First-principles data

compound; symmetry; theory; result
Ag2Mg9Y3; Immm; r2SCAN meta-GGA; compression modulus 48 GPa
PdLiKF5; C2/c; r2SCAN meta-GGA; "m*_DOS (electrons) 9.4 m0; 300 K effective density of conduction-band states N_C 7.2e+20 cm⁻³; ΔE to next CB (same spin) 0.25 eV; effective hole mass 0.63 m0; hole density-of-states effective mass 5.2 m0; effective density of states for holes at T = 300 K 3e+20 cm⁻³"